First-principles data

Task: estimate the r²SCAN result for BaGeF (R-3m, #166).
Answer: C11 90.8 GPa, C12 36.2 GPa, C13 31.8 GPa, C33 92.4 GPa, C44 33.4 GPa and C14 8.9 GPa

Q: What does r²SCAN give for BaY2Si3O10 (P21/m)?
A: The C46 is 20.9 GPa.

Task: estimate the r²SCAN result for Ni2GeSi (P21/m, #11).
Answer: C44 92.7 GPa, C55 130 GPa, C66 127 GPa, C15 10.0 GPa, C25 -0.5 GPa and C35 -13.9 GPa

Q: What does r²SCAN give for AlFeMnCr (R3m, #160)?
A: The C11 is 244 GPa, the C12 is 57.3 GPa, the C13 is 9.1 GPa, the C33 is 294 GPa, the C44 is 44.0 GPa and the C14 is 43.8 GPa.

Q: What does r²SCAN give for ScSbO4 (Cmmm, #65)?
A: The C44 is 80.4 GPa, the C55 is 135 GPa and the C66 is 39.7 GPa.

Task: estimate the r²SCAN result for Pd7GaTe2 (I4/mmm).
Answer: C11 141 GPa, C12 125 GPa, C13 122 GPa, C33 171 GPa, C44 61.1 GPa and C66 36.9 GPa

Q: What does r²SCAN+rVV10 give for C12H8Cl2MnN4 (P21/c, #14)?
A: The C46 is -0.4 GPa.

Task: estimate the r²SCAN result for Al2Ga4Y3 (C2/m, #12).
Answer: C46 -3.8 GPa

Q: What does r²SCAN+rVV10 give for HgZnTe2 (Pmn21)?
A: The C44 is 14.7 GPa, the C55 is 14.4 GPa and the C66 is 16.4 GPa.

Task: estimate the r²SCAN+rVV10 result for Nb2Rb4OS10 (Pca21, #29).
Answer: C11 35.5 GPa, C12 16.9 GPa, C13 13.9 GPa, C22 33.2 GPa, C23 13.1 GPa and C33 29.8 GPa

Task: estimate the r²SCAN result for Sr3Ba (Pmmm, #47).
Answer: C11 20.7 GPa, C12 10.6 GPa, C13 1.7 GPa, C22 12.3 GPa, C23 9.5 GPa and C33 21.6 GPa

Task: estimate the r²SCAN result for Sn2RhMg6 (P-62m, #189).
Answer: C11 103 GPa, C12 33.4 GPa, C13 36.5 GPa, C33 75.5 GPa and C44 17.3 GPa

Task: estimate the r²SCAN result for Al3Ti2Hf3 (P63/mcm, #193).
Answer: C11 230 GPa, C12 90.6 GPa, C13 56.8 GPa, C33 214 GPa and C44 75.7 GPa

Q: What does r²SCAN+rVV10 give for InSbSe3 (Pnma, #62)?
A: The C44 is 15.9 GPa, the C55 is 9.6 GPa and the C66 is 25.5 GPa.

Q: What does r²SCAN give for Ca2MgWO6 (C2/m)?
A: The C46 is 3.4 GPa.

Task: estimate the r²SCAN result for Pt2SrGeSi (P4/nmm, #129).
Answer: C11 180 GPa, C12 71.4 GPa, C13 107 GPa, C33 169 GPa, C44 53.4 GPa and C66 19.9 GPa

Q: What does r²SCAN+rVV10 give for In6Se3S2 (R-3m, #166)?
A: The C11 is 77.6 GPa, the C12 is 34.0 GPa, the C13 is 31.7 GPa, the C33 is 49.4 GPa, the C44 is 20.6 GPa and the C14 is -7.8 GPa.

Task: estimate the r²SCAN+U result for CoNi4MgO8 (P-1, #2).
Answer: C24 -10.5 GPa, C25 0.7 GPa, C26 -0.9 GPa, C34 -17.4 GPa, C35 -2.0 GPa and C36 0.6 GPa

Q: What does r²SCAN give for In3Sr2Ge2 (C2/m, #12)?
A: The C11 is 78.2 GPa, the C12 is 31.5 GPa, the C13 is 20.9 GPa, the C22 is 62.2 GPa, the C23 is 30.5 GPa and the C33 is 68.1 GPa.

Q: What does r²SCAN give for Ti2V2C3 (C2/m)?
A: The C11 is 403 GPa, the C12 is 126 GPa, the C13 is 129 GPa, the C22 is 439 GPa, the C23 is 109 GPa and the C33 is 401 GPa.

Task: estimate the r²SCAN+U result for V2TiScO6 (R3, #146).
Answer: C11 316 GPa, C12 156 GPa, C13 144 GPa, C33 300 GPa, C44 77.8 GPa and C14 -2.5 GPa

Task: estimate the r²SCAN result for RhSbAs (P21/c).
Answer: C11 243 GPa, C12 69.6 GPa, C13 72.8 GPa, C22 292 GPa, C23 62.0 GPa and C33 242 GPa

Q: What does r²SCAN give for VCrMnS4 (Cm, #8)?
A: The C11 is 130 GPa, the C12 is 45.1 GPa, the C13 is 43.4 GPa, the C22 is 130 GPa, the C23 is 48.7 GPa and the C33 is 155 GPa.

Q: What does r²SCAN give for SnCuLaS3 (P21/m, #11)?
A: The C11 is 91.8 GPa, the C12 is 23.5 GPa, the C13 is 28.6 GPa, the C22 is 117 GPa, the C23 is 33.9 GPa and the C33 is 66.7 GPa.

Task: estimate the r²SCAN result for GaNi2Dy6 (Immm, #71).
Answer: C44 28.5 GPa, C55 21.9 GPa and C66 24.0 GPa

Task: estimate the r²SCAN+rVV10 result for ScBa3Sb3 (P21/c, #14).
Answer: C44 16.1 GPa, C55 14.9 GPa, C66 15.6 GPa, C15 -5.1 GPa, C25 0.4 GPa and C35 -1.4 GPa

Task: estimate the r²SCAN+U result for SrCaCoP2O8 (P-1, #2).
Answer: C24 -3.7 GPa, C25 5.0 GPa, C26 4.6 GPa, C34 15.2 GPa, C35 9.2 GPa and C36 3.8 GPa

Q: What does r²SCAN give for Al3MgSc12 (P4/mmm, #123)?
A: The C11 is 99.8 GPa, the C12 is 43.8 GPa, the C13 is 41.8 GPa, the C33 is 102 GPa, the C44 is 51.2 GPa and the C66 is 53.7 GPa.

Task: estimate the r²SCAN result for Sn4AgIr2 (R-3m, #166).
Answer: C11 143 GPa, C12 84.8 GPa, C13 65.1 GPa, C33 190 GPa, C44 30.4 GPa and C14 -5.0 GPa

Task: estimate the r²SCAN+rVV10 result for C16H24Cl2N2O4 (P-1, #2).
Answer: C24 6.5 GPa, C25 -1.7 GPa, C26 -2.5 GPa, C34 9.2 GPa, C35 3.8 GPa and C36 -1.0 GPa

Task: estimate the r²SCAN result for Mg6Ni2In (Immm).
Answer: C44 11.7 GPa, C55 33.8 GPa and C66 44.4 GPa

Q: What does r²SCAN give for Au5Pd5Sc2 (C2/m, #12)?
A: The C44 is 61.9 GPa, the C55 is 49.3 GPa, the C66 is 72.0 GPa, the C15 is -4.2 GPa, the C25 is 4.5 GPa and the C35 is -8.8 GPa.